crystal	case	method	remark	result
bare TiN(100)	reaction Mo(CO)6 → Mo(CO)5* + CO* at a full inhibitor layer of CF3COOH (bound by CF3COOH → C2O2F3* + ½ H2; 5.6 per nm²), less one molecule per cell,, 1.78 nm² cell	optB88-vdW//r²SCAN+rVV10	not checked against measurements; from a constrained structure, not a true saddle	transition-state energy referenced to the reactants at infinite separation 0.22 eV; activation barrier from the adsorbed state 1.10 eV; ΔE_TS, inhibited minus uninhibited surface, each at its best site 1.03 eV
aminated monoclinic HfO2(001) with 3.8 × 10¹⁴ cm⁻² bridging NH2 and 3.8 × 10¹⁴ cm⁻² bridging OH	reaction O-H* + HfCl4 → O-HfCl3* + HCl, slab cell with a surface area of 1.06 nm²	HSE06-D3(BJ)//r²SCAN+rVV10	not checked against measurements; the slab has a lower form	reaction energy from the separated reactants to the adsorbed products -2.51 eV; reaction energy from the separated reactants to the separated products -1.92 eV; E_des of the gaseous product 0.60 eV
bare Ru(10-10)	reaction MoCl5 → MoCl4* + Cl* at a full inhibitor layer of aniline (bound by aniline → C6H6N* + ½ H2; 3.3 per nm²), less one molecule per cell,, 0.92 nm² cell, gas at 10 Pa	transition-state theory on rev-vdW-DF2//r²SCAN+rVV10	not checked against measurements; its electronic state is in doubt; r2SCAN+rVV10's magnetism here may be an artefact; the inhibitors move aside, over an unknown barrier; the product can fall back, so it assumes a further step that takes 1 s; with estimated vibrations	log10 of the net rate per site in s⁻¹ at 250 °C, for this reaction in the absence of competing ones -0.2; log10 of the net rate per site in s⁻¹ at 400 °C, for this reaction in the absence of competing ones -0.1; log10 of the net rate per site in s⁻¹ at 550 °C, for this reaction in the absence of competing ones -0.1
bare (110) face of tungsten	reaction [C4H9S]* + W(CO)6 → [C4H9S]W(CO)5* + CO at a full inhibitor layer of butanethiol (bound by BuSH → C4H9S* + ½ H2; 6.1 per nm²), less one molecule per cell,, A = 1.48 nm², P = 10 Pa	transition-state theory on r²SCAN+rVV10	not checked against measurements; from a constrained structure, not a true saddle; the reference layer relaxed to a lower form; the top may be a constrained point on the way into the layer; with estimated vibrations	log10 of the net rate per site in s⁻¹ at 150 °C, for this reaction in the absence of competing ones -18.5; log10 of the net rate per site in s⁻¹ at 250 °C, for this reaction in the absence of competing ones -15.7; log10 of the net rate per site in s⁻¹ at 350 °C, for this reaction in the absence of competing ones -13.7
amorphous SiO2 with 4.1 × 10¹⁴ F atoms/cm²	reaction RuCp2 → Ru(C5H5)* + C5H5* (opening one of the surface's Si-O bonds; RuCp2 = bis(cyclopentadienyl)ruthenium), slab cell with a surface area of 1.45 nm²	ωB97M-V//r²SCAN+rVV10	not checked against measurements; one patch of a glass that a learned potential made; the slab has a lower form	reaction energy from the separated reactants to the adsorbed products 2.62 eV
bare (111) face of copper	reaction Ru(EtCp)2 → C14H17Ru* + H* (by C-H scission; Ru(EtCp)2 = bis(ethylcyclopentadienyl)ruthenium) at a full inhibitor layer of p-toluidine (bound by toluidine → C7H8N* + ½ H2; 4.0 per nm²), A = 1.48 nm², P = 10 Pa	transition-state theory on r²SCAN+rVV10	not checked against measurements; with estimated vibrations	Arrhenius activation energy E_a with the adsorbed state as initial state, T = 250 °C 2.47 eV; log10 of the prefactor of the reaction from the adsorbed state in s⁻¹ at 250 °C 13.9; decadic logarithm of the rate coefficient in s⁻¹ for reaction out of the adsorbed state at 250 °C -9.9; log10 of the rate constant of the reverse reaction in s⁻¹ at 250 °C 6.0; log10 of the reactive sticking coefficient at 250 °C -23.2